Calculated properties

When NaH (Fm-3m) is calculated with PBE+D3(BJ), the hole conductivity effective mass (directional harmonic mean) is 1.477 mₑ. We ran PBE on SiWO5 (Pm, No. 6) (remark: doubtful) and found that its hole conductivity effective mass (directional harmonic mean) is 3.673 mₑ. When AgTaO3 (R-3c, No. 167) is calculated with revTPSS, the hole conductivity effective mass (directional harmonic mean) is 1.731 mₑ. We ran PBE+D3(BJ) on In9Ga3Se6TeS5 (P31m, No. 157) (under biaxial strain of -3% in the (0001) plane, other dimensions fixed) and found that its hole conductivity effective mass (directional harmonic mean) is 0.281 mₑ, its energy relative to the unstrained structure is 15.82 meV atom⁻¹ and its average in-plane normal stress (+ tensile, − compressive) is -3.170 GPa. We ran AM05 on β-quartz SiO2 (+1.5% uniaxial deformation along [1-100], cell otherwise fixed) (remark: doubtful) and found that its hole conductivity effective mass (directional harmonic mean) is 2.510 mₑ. We ran PBE on HfSnZr2O6Se2 (Fmm2, No. 42) and found that its hole conductivity effective mass (directional harmonic mean) is 0.727 mₑ. We ran PBEsol on SrPbHfTiO6 (I-4) (+2% biaxial strain in the (100) plane, other dimensions held) (remark: doubtful) and found that its hole conductivity effective mass (directional harmonic mean) is 1.060 mₑ. We ran PBEsol on TaNbO5 (P2/m, No. 10) (+2.25% shear deformation between [001] and [010]) and found that its hole conductivity effective mass (directional harmonic mean) is 1.736 mₑ, its energy relative to the unstrained structure is -0.085 meV atom⁻¹ and its shear stress τ is 0.885 GPa. When CaSO4 (Cmcm, No. 63) is calculated with LDA+U (remark: doubtful), the hole conductivity effective mass (directional harmonic mean) is 2.442 mₑ. We ran LDA+SOC on Ge2N2O (Cmc21, No. 36) (uniaxial [001] strain of -0.5%) and found that its hole conductivity effective mass (directional harmonic mean) is 1.571 mₑ. We ran BLYP on ordered MgS0.5Se0.5 (P3m1, No. 156) (at 4 gigapascals) and found that its hole conductivity effective mass (directional harmonic mean) is 0.682 mₑ. When LiLaTi2O6 (I-42m, No. 121) (at 9 gigapascals) is calculated with PBEsol (remark: doubtful), the hole conductivity effective mass (directional harmonic mean) is 2.897 mₑ. When H4MnO2BrCl (Cm) is calculated with MS2 (remark: doubtful), the hole conductivity effective mass (directional harmonic mean) is 1.899 mₑ. When Ga3P2As (Cc, No. 9) is calculated with PBEsol, the hole conductivity effective mass (directional harmonic mean) is 0.169 mₑ. When ordered CuAl0.5Ga0.5Se2 (P-3m1, No. 164) is calculated with PBE, the hole conductivity effective mass (directional harmonic mean) is 0.551 mₑ, the Hill shear modulus is 15.71 GPa, the Hill-averaged Young's modulus is 43.04 GPa, the C11 is 72.76 GPa and the C12 is 30.14 GPa. We ran vdW-DF on ZnNi3O4 (R-3m) (remark: doubtful) and found that its hole conductivity effective mass (directional harmonic mean) is 1.529 mₑ. We ran LDA on a sheet of AuI and found that its hole conductivity effective mass (directional harmonic mean) is 0.415 mₑ. We ran PBE+U on HfWO5 (Pmc21) (remark: doubtful) and found that its hole conductivity effective mass (directional harmonic mean) is 8.820 mₑ. When TlTcO4 (I41/a) is calculated with MS2, the hole conductivity effective mass (directional harmonic mean) is 1.084 mₑ. When ScAlO3 (R3c, No. 161) is calculated with PW91, the hole conductivity effective mass (directional harmonic mean) is 1.121 mₑ, the Hill shear modulus is 101.4 GPa, the Hill-averaged Young's modulus is 256.1 GPa, the C11 is 366.9 GPa and the C12 is 160.6 GPa. In experiments on ScAlO3 (perovskite, Pnma), the shear modulus is 140 GPa (isotropic aggregate). We ran PBEsol on InAl4P5 (R3m) (-1% uniaxial strain along [0001]) and found that its hole conductivity effective mass (directional harmonic mean) is 0.361 mₑ, its energy relative to the unstrained structure is 0.909 meV atom⁻¹ and its axial stress under uniaxial loading (tensile positive) is -1.361 GPa. We ran LDA on ordered Sn0.5Si0.5O2 (C2, No. 5) (uniaxial [010] strain of +0.8%) (remark: doubtful) and found that its hole conductivity effective mass (directional harmonic mean) is 4.687 mₑ. When Mo4Se5S3 (Cm) (+0.5% uniaxial strain along [010]) is calculated with LDA, the hole conductivity effective mass (directional harmonic mean) is 0.883 mₑ, the energy relative to the unstrained structure is 0.281 meV atom⁻¹ and the axial stress under uniaxial loading (tensile positive) is 0.948 GPa. We ran AM05 on Ga2AlPAs2 (P3m1, No. 156) and found that its hole conductivity effective mass (directional harmonic mean) is 0.150 mₑ. When Sr4Cl5F3 (P-43m, No. 215) (in the unit cell of Ca4Cl5F3) is calculated with r2SCAN (remark: doubtful), the hole conductivity effective mass (directional harmonic mean) is 1.111 mₑ. We ran PBEsol on Ga2AsP (Cm) (-1% uniaxial strain along [001]) and found that its hole conductivity effective mass (directional harmonic mean) is 0.185 mₑ, its energy relative to the unstrained structure is 1.177 meV atom⁻¹ and its axial stress under uniaxial loading (tensile positive) is -1.637 GPa. When Pb3HfTi2O9 (Pm, No. 6) is calculated with PBEsol (remark: doubtful), the hole conductivity effective mass (directional harmonic mean) is 0.504 mₑ. When BaAl2HfO6 (I-42m, No. 121) is calculated with PBE, the hole conductivity effective mass (directional harmonic mean) is 0.975 mₑ. We ran r2SCAN on chalcopyrite-type LiPN2 (ε_biax = -1% in the (001) plane) and found that its hole conductivity effective mass (directional harmonic mean) is 1.314 mₑ. When LaScSi2O7 (C2, No. 5) is calculated with r2SCAN (remark: doubtful), the hole conductivity effective mass (directional harmonic mean) is 2.651 mₑ. We ran r²SCAN+D3(BJ) on ordered Mg0.125Zn0.875O (Pm, No. 6) (uniaxial [010] strain of -1.6%) and found that its hole conductivity effective mass (directional harmonic mean) is 0.662 mₑ. We ran r2SCAN on an atomically thin sheet of SnZnS2 (remark: doubtful) and found that its hole conductivity effective mass (directional harmonic mean) is 0.341 mₑ.